PBE0 gives PbFCl-type EuBrF a band gap by PBE0 of 4.03 eV.